ZnH(NiPr2)⁻(g) → Zn(NiPr2)⁻(g) + H(g) was studied in ωB97M-V//ωB97X-D3(BJ) (remark: not checked against measurements; the ion is at best metastable), where its E_diss at 0 K equals 1.85 eV.
Within ωB97M-V//ωB97X-D3(BJ), the gas-phase dissociation AlHEt2⁻ → AlEt2 + H⁻ (remark: not checked against measurements; the ion is at best metastable) is found to have an E_diss at 0 K of 2.90 eV.
ScCl3(NH3)⁺ → ScCl3⁺ + NH3 (gas phase) was studied in ωB97M-V//ωB97X-D3(BJ) (remark: not checked against measurements), where its E_diss at 0 K equals 2.29 eV.
Within ωB97M-V//ωB97X-D3(BJ), the gas-phase dissociation WSCl3⁺ → WSCl2⁺ + Cl (remark: not checked against measurements) is found to have an E_diss at 0 K of 4.30 eV.
the gas-phase dissociation SnEt4⁺ → SnEt3⁺ + C2H5 was studied in ωB97M-V//ωB97X-D3(BJ) (remark: not checked against measurements), where its E_diss at 0 K equals 0.93 eV.
Within ωB97M-V//ωB97X-D3(BJ), the gas-phase dissociation SiCpF3⁺ → SiF3⁺ + Cp (remark: not checked against measurements) is found to have an E_diss at 0 K of 3.91 eV.
Cl loss from YCl2I⁺ to give YClI⁺ in the gas phase was studied in ωB97M-V//ωB97X-D3(BJ) (remark: not checked against measurements), where its E_diss at 0 K equals 2.41 eV.
Within ωB97M-V//ωB97X-D3(BJ), formation of the H⁺ fragment ion from gaseous InH2(NH2)⁺ by neutral loss of InH(NH2) (remark: not checked against measurements) is found to have an E_diss at 0 K of 7.97 eV.
the gas-phase dissociation BCl2(OtBu)⁻ → BCl2⁻ + OtBu was studied in ωB97M-V//ωB97X-D3(BJ) (remark: not checked against measurements; the ion is at best metastable; a dipole-bound anion wouldn't show in this basis), where its E_diss at 0 K equals 4.07 eV.
the gas-phase dissociation LaMe2(OH)⁻ → LaMe2⁻ + OH was studied in ωB97M-V//ωB97X-D3(BJ) (remark: not checked against measurements), where its E_diss at 0 K equals 5.08 eV.
the gas-phase dissociation MgCl(NHtBu)⁺ → MgCl + NHtBu⁺ (rearranged) was studied in ωB97M-V//ωB97X-D3(BJ) (remark: not checked against measurements), where its E_diss at 0 K equals 0.41 eV.
Within ωB97M-V//ωB97X-D3(BJ), ZrF(OH)⁺ → ZrF⁺ + OH (gas phase) (remark: not checked against measurements) is found to have an E_diss at 0 K of 5.59 eV.
F loss from WF2Cl4⁺ to give WFCl4⁺ in the gas phase was studied in ωB97M-V//ωB97X-D3(BJ) (remark: not checked against measurements), where its E_diss at 0 K equals 2.15 eV.
formation of the Cl⁺ fragment ion from gaseous ReOCl3⁺ by neutral loss of ReOCl2 was studied in ωB97M-V//ωB97X-D3(BJ) (remark: not checked against measurements), where its E_diss at 0 K equals 6.98 eV.
the gas-phase dissociation TaO(OMe)2⁻ → Ta(OMe)2 + O⁻ was studied in ωB97M-V//ωB97X-D3(BJ) (remark: not checked against measurements; a ground state's spin is unsure), where its E_diss at 0 K equals 7.08 eV.
Within ωB97M-V//ωB97X-D3(BJ), RuCl2Br⁻(g) → RuClBr⁻(g) + Cl(g) (remark: not checked against measurements) is found to have an E_diss at 0 K of 3.41 eV.